{"compound": "gas-phase silylation Co(tmeda)Cl2 + SiH2Cl2 → Co(SiHCl2)(tmeda)Cl + HCl", "system": "tmeda: tetramethylethylenediamine", "method": "transition-state theory with Eckart tunneling on ωB97M-V//ωB97X-D3(BJ)", "remark": "not checked against measurements", "base-10 logarithm of the limiting high-pressure rate constant k∞ in cm³ molecule⁻¹ s⁻¹ at 100 °C": -36.2, "base-10 logarithm of the limiting high-pressure rate constant k∞ in cm³ molecule⁻¹ s⁻¹ at 200 °C": -31.8, "base-10 logarithm of the limiting high-pressure rate constant k∞ in cm³ molecule⁻¹ s⁻¹ at 300 °C": -29.0, "base-10 logarithm of the limiting high-pressure rate constant k∞ in cm³ molecule⁻¹ s⁻¹ at 400 °C": -26.9}
{"compound": "gas-phase reaction SiH₂Cl₂ + PH₃ → PH₂SiHCl₂ + H₂", "method": "transition-state theory with Eckart tunneling on ωB97M-V//ωB97X-D3(BJ)", "remark": "this method missed its lab check on rates", "base-10 logarithm of the limiting high-pressure rate constant k∞ in cm³ molecule⁻¹ s⁻¹ at 100 °C": -45.5, "base-10 logarithm of the limiting high-pressure rate constant k∞ in cm³ molecule⁻¹ s⁻¹ at 200 °C": -39.0, "base-10 logarithm of the limiting high-pressure rate constant k∞ in cm³ molecule⁻¹ s⁻¹ at 300 °C": -34.6, "base-10 logarithm of the limiting high-pressure rate constant k∞ in cm³ molecule⁻¹ s⁻¹ at 400 °C": -31.4}
{"compound": "ligand-exchange reaction SiH₂(CH₃)[N(CH₃)₂] + AlH₃ → SiH₃N(CH₃)₂ + AlH₂(CH₃) in the gas phase", "method": "transition-state theory with Eckart tunneling on CCSD(T)//ωB97X-D3(BJ)", "remark": "not checked against measurements", "base-10 logarithm of the limiting high-pressure rate constant k∞ in cm³ molecule⁻¹ s⁻¹ at 100 °C": -22.9, "base-10 logarithm of the limiting high-pressure rate constant k∞ in cm³ molecule⁻¹ s⁻¹ at 200 °C": -21.1, "base-10 logarithm of the limiting high-pressure rate constant k∞ in cm³ molecule⁻¹ s⁻¹ at 300 °C": -19.8, "base-10 logarithm of the limiting high-pressure rate constant k∞ in cm³ molecule⁻¹ s⁻¹ at 400 °C": -19.0}
{"compound": "gas-phase ligand exchange AlH(CH3)2 + Si(CH3)3(N(CH3)2) → AlH(N(CH3)2)(CH3) + Si(CH3)4", "method": "transition-state theory with Eckart tunneling on r²SCAN-D4//ωB97X-D3(BJ)", "remark": "not checked against measurements", "base-10 logarithm of the limiting high-pressure rate constant k∞ in cm³ molecule⁻¹ s⁻¹ at 100 °C": -25.7, "base-10 logarithm of the limiting high-pressure rate constant k∞ in cm³ molecule⁻¹ s⁻¹ at 200 °C": -23.9, "base-10 logarithm of the limiting high-pressure rate constant k∞ in cm³ molecule⁻¹ s⁻¹ at 300 °C": -22.7, "base-10 logarithm of the limiting high-pressure rate constant k∞ in cm³ molecule⁻¹ s⁻¹ at 400 °C": -21.8}
{"compound": "gas-phase reaction WCl₄I + HI → WCl₃I₂ + HCl", "method": "transition-state theory with Eckart tunneling on PW6B95-D3(BJ)//ωB97X-D3(BJ)", "remark": "the same calculation in ωB97M-V missed its lab check on rates; strong spin-orbit coupling is left out", "base-10 logarithm of the limiting high-pressure rate constant k∞ in cm³ molecule⁻¹ s⁻¹ at 100 °C": -15.8, "base-10 logarithm of the limiting high-pressure rate constant k∞ in cm³ molecule⁻¹ s⁻¹ at 200 °C": -15.3, "base-10 logarithm of the limiting high-pressure rate constant k∞ in cm³ molecule⁻¹ s⁻¹ at 300 °C": -15.0, "base-10 logarithm of the limiting high-pressure rate constant k∞ in cm³ molecule⁻¹ s⁻¹ at 400 °C": -14.7}
{"compound": "the gas-phase abstraction Co(acac)2 + OH → Co(CH3C(O)CHC(CH2)O)(acac) + H2O", "system": "acac: acetylacetonate", "method": "transition-state theory with Eckart tunneling on ωB97M-V//ωB97X-D3(BJ)", "remark": "not checked against measurements", "base-10 logarithm of the limiting high-pressure rate constant k∞ in cm³ molecule⁻¹ s⁻¹ at 100 °C": -12.9, "base-10 logarithm of the limiting high-pressure rate constant k∞ in cm³ molecule⁻¹ s⁻¹ at 200 °C": -12.8, "base-10 logarithm of the limiting high-pressure rate constant k∞ in cm³ molecule⁻¹ s⁻¹ at 300 °C": -12.8, "base-10 logarithm of the limiting high-pressure rate constant k∞ in cm³ molecule⁻¹ s⁻¹ at 400 °C": -12.7}
{"compound": "gas-phase protolysis Rh(EtCp)(chd) + HI → Rh(chd)I + EtCpH", "system": "EtCpH: 1-ethylcyclopentadiene, chd: 1,3-cyclohexadiene", "method": "transition-state theory with Eckart tunneling on r²SCAN-D4//ωB97X-D3(BJ)", "remark": "the same calculation in ωB97M-V missed its lab check on rates", "base-10 logarithm of the limiting high-pressure rate constant k∞ in cm³ molecule⁻¹ s⁻¹ at 100 °C": -18.1, "base-10 logarithm of the limiting high-pressure rate constant k∞ in cm³ molecule⁻¹ s⁻¹ at 200 °C": -17.2, "base-10 logarithm of the limiting high-pressure rate constant k∞ in cm³ molecule⁻¹ s⁻¹ at 300 °C": -16.6, "base-10 logarithm of the limiting high-pressure rate constant k∞ in cm³ molecule⁻¹ s⁻¹ at 400 °C": -16.2}
{"compound": "gas-phase reaction GaF₂I + HI → GaFI₂ + HF", "method": "transition-state theory with Eckart tunneling on PW6B95-D3(BJ)//ωB97X-D3(BJ)", "remark": "the same calculation in ωB97M-V missed its lab check on rates; overstated, as the saddle lies below the reactants", "base-10 logarithm of the limiting high-pressure rate constant k∞ in cm³ molecule⁻¹ s⁻¹ at 100 °C": -11.2, "base-10 logarithm of the limiting high-pressure rate constant k∞ in cm³ molecule⁻¹ s⁻¹ at 200 °C": -11.6, "base-10 logarithm of the limiting high-pressure rate constant k∞ in cm³ molecule⁻¹ s⁻¹ at 300 °C": -11.8, "base-10 logarithm of the limiting high-pressure rate constant k∞ in cm³ molecule⁻¹ s⁻¹ at 400 °C": -12.0}
{"compound": "gas-phase reaction Sn(CH₃)Cl₃ + HCl → SnCl₄ + CH₄", "method": "transition-state theory with Eckart tunneling on r²SCAN-D4//ωB97X-D3(BJ)", "remark": "the same calculation in ωB97M-V missed its lab check on rates", "base-10 logarithm of the limiting high-pressure rate constant k∞ in cm³ molecule⁻¹ s⁻¹ at 100 °C": -30.7, "base-10 logarithm of the limiting high-pressure rate constant k∞ in cm³ molecule⁻¹ s⁻¹ at 200 °C": -27.1, "base-10 logarithm of the limiting high-pressure rate constant k∞ in cm³ molecule⁻¹ s⁻¹ at 300 °C": -24.7, "base-10 logarithm of the limiting high-pressure rate constant k∞ in cm³ molecule⁻¹ s⁻¹ at 400 °C": -23.0}
{"compound": "gas-phase protolysis Ir(acac)(cod) + (CH3)2NNH2 → Ir(CH3N(CH3)NH)(cod) + Hacac", "system": "Hacac: acetylacetone (enol), acac: acetylacetonate, cod: 1,5-cyclooctadiene", "method": "transition-state theory with Eckart tunneling on PW6B95-D3(BJ)//ωB97X-D3(BJ)", "remark": "the same calculation in ωB97M-V missed its lab check on rates", "base-10 logarithm of the limiting high-pressure rate constant k∞ in cm³ molecule⁻¹ s⁻¹ at 100 °C": -26.8, "base-10 logarithm of the limiting high-pressure rate constant k∞ in cm³ molecule⁻¹ s⁻¹ at 200 °C": -24.5, "base-10 logarithm of the limiting high-pressure rate constant k∞ in cm³ molecule⁻¹ s⁻¹ at 300 °C": -23.0, "base-10 logarithm of the limiting high-pressure rate constant k∞ in cm³ molecule⁻¹ s⁻¹ at 400 °C": -21.9}
{"compound": "gas-phase reaction Al(CH3)3 + HOSiH2OSiH2OH → Al(OSiH2OSiH2OH)(CH3)2 + CH4", "system": "path: direct proton transfer from the second OH; second reactant: a molecular model of a pair of neighbouring silanols; surface modeled: silica", "method": "transition-state theory with Eckart tunneling on CCSD(T)//ωB97X-D3(BJ)", "remark": "not checked against measurements; overstated, as the saddle lies below the reactants", "base-10 logarithm of the limiting high-pressure rate constant k∞ in cm³ molecule⁻¹ s⁻¹ at 100 °C": -12.4, "base-10 logarithm of the limiting high-pressure rate constant k∞ in cm³ molecule⁻¹ s⁻¹ at 200 °C": -13.1, "base-10 logarithm of the limiting high-pressure rate constant k∞ in cm³ molecule⁻¹ s⁻¹ at 300 °C": -13.5, "base-10 logarithm of the limiting high-pressure rate constant k∞ in cm³ molecule⁻¹ s⁻¹ at 400 °C": -13.7}
{"compound": "gas-phase formation of TiH₂Br₂ and SiH₃Br from TiHBr₃ and SiH₄ via ligand exchange", "method": "transition-state theory with Eckart tunneling on r²SCAN-D4//ωB97X-D3(BJ)", "remark": "not checked against measurements", "base-10 logarithm of the limiting high-pressure rate constant k∞ in cm³ molecule⁻¹ s⁻¹ at 100 °C": -26.2, "base-10 logarithm of the limiting high-pressure rate constant k∞ in cm³ molecule⁻¹ s⁻¹ at 200 °C": -23.2, "base-10 logarithm of the limiting high-pressure rate constant k∞ in cm³ molecule⁻¹ s⁻¹ at 300 °C": -21.4, "base-10 logarithm of the limiting high-pressure rate constant k∞ in cm³ molecule⁻¹ s⁻¹ at 400 °C": -20.1}
{"compound": "the gas-phase oxidative addition RuCl2(CO)2 + HI → RuHCl2I(CO)2", "method": "transition-state theory with Eckart tunneling on CCSD(T)//ωB97X-D3(BJ)", "remark": "the same calculation in ωB97M-V missed its lab check on rates; one step's saddle wasn't found in DFT; may be far slower at low pressure; its basis overbinds saddles with such heavy atoms, so the barrier is probably too low", "base-10 logarithm of the limiting high-pressure rate constant k∞ in cm³ molecule⁻¹ s⁻¹ at 100 °C": -21.0, "base-10 logarithm of the limiting high-pressure rate constant k∞ in cm³ molecule⁻¹ s⁻¹ at 200 °C": -19.3, "base-10 logarithm of the limiting high-pressure rate constant k∞ in cm³ molecule⁻¹ s⁻¹ at 300 °C": -18.2, "base-10 logarithm of the limiting high-pressure rate constant k∞ in cm³ molecule⁻¹ s⁻¹ at 400 °C": -17.3}
{"compound": "the gas-phase abstraction Co(EtCp)2 + OH → Co(cyclo[C(CHCH3)CHCHCHCH])(EtCp) + H2O", "method": "transition-state theory with Eckart tunneling on ωB97M-V//ωB97X-D3(BJ)", "remark": "not checked against measurements; overstated, as the saddle lies below the reactants", "base-10 logarithm of the limiting high-pressure rate constant k∞ in cm³ molecule⁻¹ s⁻¹ at 100 °C": -9.4, "base-10 logarithm of the limiting high-pressure rate constant k∞ in cm³ molecule⁻¹ s⁻¹ at 200 °C": -9.8, "base-10 logarithm of the limiting high-pressure rate constant k∞ in cm³ molecule⁻¹ s⁻¹ at 300 °C": -10.3, "base-10 logarithm of the limiting high-pressure rate constant k∞ in cm³ molecule⁻¹ s⁻¹ at 400 °C": -10.6}
{"compound": "gas-phase reaction MoO₂Cl₂ + CH₃CH₂OH → MoO₂(CH₃CH₂O)Cl + HCl", "method": "transition-state theory with Eckart tunneling on PW6B95-D3(BJ)//ωB97X-D3(BJ)", "remark": "the same calculation in ωB97M-V missed its lab check on rates", "base-10 logarithm of the limiting high-pressure rate constant k∞ in cm³ molecule⁻¹ s⁻¹ at 100 °C": -18.9, "base-10 logarithm of the limiting high-pressure rate constant k∞ in cm³ molecule⁻¹ s⁻¹ at 200 °C": -18.1, "base-10 logarithm of the limiting high-pressure rate constant k∞ in cm³ molecule⁻¹ s⁻¹ at 300 °C": -17.5, "base-10 logarithm of the limiting high-pressure rate constant k∞ in cm³ molecule⁻¹ s⁻¹ at 400 °C": -17.1}
{"compound": "gas-phase protolysis WH2Cp2 + H2O2 → WH(OOH)Cp2 + H2", "method": "transition-state theory with Eckart tunneling on r²SCAN-D4//ωB97X-D3(BJ)", "remark": "the same calculation in ωB97M-V missed its lab check on rates", "base-10 logarithm of the limiting high-pressure rate constant k∞ in cm³ molecule⁻¹ s⁻¹ at 100 °C": -37.9, "base-10 logarithm of the limiting high-pressure rate constant k∞ in cm³ molecule⁻¹ s⁻¹ at 200 °C": -32.8, "base-10 logarithm of the limiting high-pressure rate constant k∞ in cm³ molecule⁻¹ s⁻¹ at 300 °C": -29.4, "base-10 logarithm of the limiting high-pressure rate constant k∞ in cm³ molecule⁻¹ s⁻¹ at 400 °C": -27.0}